{"compound": "H-passivated Si(110) with a single H bonded to every outermost Si atom", "system": "reaction Si-H* + MoO2Cl2 → Si-Cl* + MoHO2Cl, 1.25 nm² cell", "method": "r²SCAN+rVV10", "remark": "not checked against measurements", "reaction energy from the separated reactants to the adsorbed products [eV]": 0.17, "reaction energy between isolated reactants and isolated products [eV]": 0.56, "ΔE_des (gaseous product) [eV]": 0.39}
{"compound": "amorphous Ta2O5 with 4.7 OH per nm²", "system": "HfCl4 adsorbed on a full inhibitor layer of acetic acid (bound by AcOH + OH* → C2H3O2* + H2O; 3.9 per nm²), 1.27 nm² cell, gas at 10 Pa", "method": "transition-state theory on r²SCAN+rVV10", "remark": "not checked against measurements; one patch of a glass that a learned potential made; the slab has a lower form; with estimated vibrations", "log10 θ_mol,eq (fractional, non-reactive) at 250 °C": 0.0}
{"compound": "amorphous InGaZnO₄ with 6.9 OH groups/nm²", "system": "Ga atom (in C2H6Ga; bonded to 2 C, and to 2 O of the surface) of reacted GaMe3 (split into C2H6Ga (on O) and CH3 (on Ga)), coverage 0.86 per nm²", "method": "r²SCAN+rVV10", "remark": "one small patch, and a learned potential made the glass; the surface is metastable, as it has a lower form; other products may be lower", "bond distance R(Ga–C) [Å]": 1.96, "d_min(Ga_ads–O_surf) [Å]": 1.90, "maximum Ga–O bond distance to the substrate [Å]": 2.03, "height above the topmost non-hydrogen atom of the adsorbate-free surface [Å]": 0.7}
{"compound": "methylated a-SiO₂ (SiOCH model) with 2.8 Si-CH₃ and 1.4 OH per nm²", "system": "(diethylamino)trimethylsilane adsorbed, 1.45 nm² cell, gas at 10 Pa", "method": "transition-state theory on HSE06-D3(BJ)//r²SCAN+rVV10", "remark": "not checked against measurements; one patch of a glass that a learned potential made; the slab may have a lower form", "log10 θ_mol,eq (fractional, non-reactive) at 250 °C": -6.6}
{"compound": "sinoite (disilicon dinitride oxide)", "system": "O-H pair (O(N)–Hᵢ), charge -1, spin 1/2, about C1 symmetry, nucleus: N with 3 Si at 1.69 to 1.82 Å, 1.82 Å from the atom with the most spin", "method": "HSE", "remark": "this charge is never the stable one", "isotropic part of the nitrogen-14 hyperfine tensor [MHz]": 53.3, "dipolar hyperfine coupling T of ¹⁴N (A∥ = A_iso + 2T) [MHz]": 4.31, "¹⁴N quadrupole coupling constant e²qQ/h [MHz]": -2.12, "asymmetry parameter η": 0.16, "N↑ − N↓ in the atom's Voronoi cell [electrons]": 0.108, "s-orbital spin population in the atom's PAW sphere [electrons]": 0.017}
{"compound": "elementary step CH₃CH* + * → CH₃* + CH* on Ru(101̄5)", "method": "harmonic transition-state theory on RPBE//rev-vdW-DF2", "200 °C forward rate constant, log10(k/s⁻¹)": 3.0, "300 °C forward rate constant, log10(k/s⁻¹)": 4.7, "400 °C forward rate constant, log10(k/s⁻¹)": 5.9, "log10 of the reverse rate constant in s⁻¹ at 300 °C, per site at unit coverages": 0.1}
{"compound": "P4mm KNbO₃(001) slab between two VO₂-terminated SrVO₃(001) electrodes held at the same potential", "system": "17 cation planes thick, ending in KO, cubic perovskite SrVO3 strained to fit the film, abrupt single-domain model", "method": "r²SCAN+rVV10", "remark": "not checked against measurements", "mid-film strain along the film normal, referenced to bulk with identical in-plane lattice constants [%]": -0.2, "mean bulk cation–anion polar displacement along the out-of-plane direction [Å]": 0.14}
{"compound": "bare TiN(100)", "system": "reaction [C4H9O3P]H* + Ru(EtCp)2 → [C4H9O3P]Ru(EtCp)* + EtCpH (Ru(EtCp)2 = bis(ethylcyclopentadienyl)ruthenium) at a full inhibitor layer of butylphosphonic acid (bound by BuPO3H2 → PC4H10O3* + ½ H2; 5.6 per nm²), less one molecule per cell,, 1.78 nm² cell", "method": "r²SCAN+rVV10", "remark": "not checked against measurements; from a constrained structure, not a true saddle", "ΔETS (vs. separated reactants) [eV]": 6.17, "Ea from the adsorbed state [eV]": 6.80}